Simulation summary

When CN substituting for S in freestanding monolayer 2H-MoS₂ is calculated with rev-vdW-DF2 (remark: a lower bound, as the guest's own compounds aren't counted; not checked against measurements), the neutral formation energy, Mo-rich, with C from graphite and N from N₂ gas is 2.24 eV and the neutral formation energy, S-rich, with C from graphite and N from N₂ gas is 3.58 eV.

We ran r2SCAN+rVV10 on Mn on W's site beside an adatom of H in free-standing monolayer 2H-WS2 (remark: not checked against measurements) and found that its formation energy when neutral (from α-Mn, H2 gas and bcc W) is 2.26 eV.

We ran HSE06 hybrid DFT on Ta_W defect in a free-standing 2H-WSe₂ monolayer (remark: depends on the cell's size; not checked against measurements) and found that its E_f(q=0), references bcc Ta and bcc W is -0.70 eV.

When interstitial B inside the layer in free-standing monolayer 2H-MoTe2 is calculated with rev-vdW-DF2 (remark: not checked against measurements), the E_form of the neutral defect relative to bulk α-B is 1.41 eV.

When SH substituting for Se in freestanding monolayer 2H-MoSe₂ is calculated with rev-vdW-DF2 (remark: a lower bound, as the guest's own compounds aren't counted; not checked against measurements), the formation energy when neutral (Mo-rich, with S from α-S and H from H2 gas) is -0.02 eV and the formation energy when neutral (Se-rich, with S from α-S and H from H2 gas) is 0.90 eV.